Computed values

According to PBE, a (111) film of ZrIr3 (about 9 Å thick, with Ru for the outermost Ir) has a total magnetic moment per atom of 0.01 μB per atom.

According to MACE-MPA-0 (machine-learned potential), Li4Hf2MoWO12 (C2) (remark: doubtful: the cell and its end members may not have kept one structure) has a ΔE_mix vs. C2 Li2HfMoO6 and C2 Li2HfWO6 of -0.556 meV/atom.

According to PBEsol, a silver monoiodide(1 1 0) slab (Fm-3m) (6.3 Å thick layer) has a surface formation energy of 0.34 J m⁻².

At the PBE+U level, the point defect Vac_O^{0} (site 1 of 5) in NbVO5 (Cc) (periodic cell with 28 atoms) (remark: doubtful) shows a net spin magnetisation per cell of 2 μ_B and a largest on-site spin moment of 1.057 μ_B.

At the SevenNet-0 (machine-learned potential) level, FeCoNi2B2 (Fmm2) shows an enthalpy of formation of -0.30 eV atom⁻¹.

At the PBEsol level, the point defect Ga_Zn (10-fold site) in Lu2Zn17 (R-3m) (1 of 34 replaced) shows a cell length a of 8.751 Å, a unit-cell parameter c of 12.88 Å, a ⟨dNN⟩ (dopant site, 10-fold coordination) of 2.601 Å and a per-atom volume change ΔV/V0 of 0.357 %.

At the PBEsol level, a TaWN2(1 0 0) slab (Imm2) (5.8 Å thick layer) shows a work function of 4.54 eV.

At the PBEsol level, the point defect La_Ta^{0} (site 2 of 2) in LaYTa2O8 (P2) (24-atom simulation cell, with respect to the elemental phases) shows a formation energy of 4.74 eV.